Calculated properties

When the bond scission of adsorbed CH$_{3}$CH$_{2}$CH$_{2}$CH that gives CH$_{3}$CH$_{2}$CH$_{2}$C* and H* on cobalt (0001) is calculated with harmonic transition-state theory on optB88-vdW//rev-vdW-DF2 (remark: the same calculation in rev-vdW-DF2 missed its lab check on barriers), the log10 of the forward rate constant in s⁻¹ (200 °C) is 12.5, the log10 of the forward rate constant in s⁻¹ (300 °C) is 12.7, the log10 of the forward rate constant in s⁻¹ (400 °C) is 12.8 and the log10 of the backward rate constant in s⁻¹ (300 °C, per site at unit coverages) is 7.2.
We ran HISS on Nb on Si's site in α-quartz SiO2 [P3221] (net spin 1 μB at charge 0 and 2 μB at charge -1) (remark: such values missed their lab check) and found that its vertical emission energy if radiative (electron capture at charge 0) is 0.32 eV, its vertical photoionization energy (electron release from charge -1) is 3.02 eV, its vertical emission energy if radiative (hole capture at charge -1) is 5.95 eV and its vertical photoionization energy (hole release from charge 0) is 8.66 eV.
When an O atom (bonded to 3 Ga; 2.91 Å from the defect) at an O vacancy holding one H (charge -1; as H on metal; the missing O was bonded to 3 Ga; nearest metals Ga at 1.5 Å, Ga at 1.7 Å, Ga at 1.9 Å, Ga at 3.3 Å and Ga at 3.5 Å) in amorphous GaZnO_x (Ga/Zn = 5/1) is calculated with LAK on r²SCAN geometries (remark: such values missed their lab check; a learned potential made the glass; metals trap two of the electrons, and in HSE06 such forms are almost never as stable as charge +1), the quadrupole coupling C_Q of ¹⁷O is 4.75 MHz.
We ran ωB97X-D3(BJ) on gaseous GaHBr2 (name: dibromohydridogallium) and found that its Hirshfeld charge on the Ga atom is 0.44 e, its Hirshfeld charge on the H atom is -0.08 e and its Hirshfeld charge on each Br atom is -0.18 e.
When gaseous InBrI⁺ (cation of: bromoiodoindium) is calculated with ωB97M-V//ωB97X-D3(BJ), the ground-state spin multiplicity is 1.
We ran r²SCAN+rVV10//rev-vdW-DF2 on the bond scission of adsorbed BNB that gives BN* and B* on iridium (211) (remark: the same calculation in rev-vdW-DF2 missed its lab check) and found that its activation barrier from the adsorbed reactant is 1.13 eV.
When the reaction iPr-amd* + NH3* → HiPr-amd* + NH2* on Cu(111) (HiPr-amd: N,N'-diisopropylacetamidine, iPr-amd: N,N'-diisopropylacetamidinate) is calculated with rev-vdW-DF2 (remark: not checked against measurements), the reaction energy (each species adsorbed separately) is 0.36 eV.
When an O atom (of a hydroxyl; neighbours Ga at 1.90 Å (which has 4 O), Zn at 1.99 Å (4 O); H at 0.966 Å; 0.97 Å from the defect) at interstitial H (charge +1; as a hydroxyl; nearest metals Ga at 2.4 Å, Zn at 2.5 Å, Zn at 2.6 Å, Zn at 3.1 Å and Ga at 3.2 Å) in amorphous 5:1:3 indium-gallium-zinc oxide is calculated with r²SCAN with a full core hole (remark: such values missed their lab check; a learned potential made the glass; includes a lasting rearrangement of the glass), the shift of the onset of the O K-edge absorption (relative to the same atom without the defect) is 1.53 eV and the shift of the centroid of the O K-edge absorption (relative to the same atom without the defect) is 0.84 eV.
We ran TASK on r²SCAN+rVV10 geometries on 2H-WS$_{2}$ (space group P63/mmc) with Br replacing 1.56% of the S atoms (5.7×10²⁰ cm⁻³) (bulk layered host at its undoped r2SCAN+rVV10 lattice constants, regularly spaced neutral dopants, without spin-orbit effects) (remark: not checked against measurements; its carriers are neither clearly free nor bound) and found that its magnetic moment per dopant is 0.90 μB, its magnetic moment on Br is 0.04 μB and its magnetic moment on Br's neighbors is 0.60 μB.
We ran rev-vdW-DF2 on an ordered monolayer of the phosphonic acid C12H11O3P (R-PO(OH)2 → RPO3H* + H*, R = biphenyl-4-yl, H* on a surface anion) on bare (-111) surface of the monoclinic polymorph of HfO$_{2}$ (molecular coverage 4.58 nm⁻², 2 per periodic cell) (remark: this kind of calculation missed its lab check; such changes were mostly too negative; a proton has passed between the heads, so the equation gives their average form) and found that its change in work function on coating (the step in the vacuum level, with no band bending) is -1.61 eV.
When MoCl5 adsorbed on a full inhibitor layer of butanethiol (bound by BuSH + OH* → C4H9S* + H2O; 5.6 per nm²) on Cu$_{2}$O(100) with 5.6 bridging OH per 100 Å² (model for the native oxide on copper) (1.43 nm² surface unit cell) is calculated with transition-state theory on optB88-vdW//r²SCAN+rVV10 (remark: not checked against measurements; the adsorbed precursor is ionized, so this holds only at about one per cell; with estimated vibrations), the Arrhenius activation energy of molecular desorption (400 °C) is 0.84 eV, the log10 of the rate constant of molecular desorption in s⁻¹ (250 °C) is 8.4, the log10 of the rate constant of molecular desorption in s⁻¹ (400 °C) is 10.2 and the log10 of the rate constant of molecular desorption in s⁻¹ (550 °C) is 11.4.
When a single Cu adatom on Ru(0001) with Cr in a quarter of its top layer is calculated with transition-state theory on RPBE with PBEsol's prefactor (remark: not checked against measurements; the added element's arrangement is assumed; only a scale, as the barrier is under 3 kT), the rate per path of hopping in the easiest direction (400 °C) is 1e+11 s⁻¹.